Calculated properties

Compound; Space group; Functional; Electronic density of states at the Fermi level N(EF) [per eV per atom]
CuNbS3; Cmcm; DFT (r2SCAN); 0.073
rhombohedral AgIn12Bi6; R-3; r2SCAN+rVV10; 0.44
cubic RhPt7; Fm-3m; DFT (r2SCAN); 1.40
Ag4Zn2Al3; C2/m; DFT (r2SCAN); 0.25
cubic YbB6; Pm-3m; DFT (r2SCAN); 0.25
Ni2PtAl3; P-3m1; DFT (r2SCAN); 0.38
monoclinic V5Ru6Ge; P2/m; DFT (r2SCAN); 0.50
monoclinic VCr2Pd8; C2/m; DFT (r2SCAN); 0.85
tetragonal YMgGa2; P4/mmm; DFT (r2SCAN); 0.28
monoclinic Li3Cd2IrO6; C2/m; DFT (r2SCAN); 0.15
monoclinic Sc2Ti4Sn3N3; C2/c; DFT (r2SCAN); 0.55
tetragonal Sc4MgAg5; P4/mmm; DFT (r2SCAN); 0.65
monoclinic AgScCr2O7; C2; r2SCAN+U; 0.044
tetragonal La2Au4AlSi3; P-4m2; DFT (r2SCAN); 0.31
orthorhombic Ba6InSn2; Immm; DFT (r2SCAN); 0.56
rhombohedral LaNiPtAl; R3m; DFT (r2SCAN); 0.60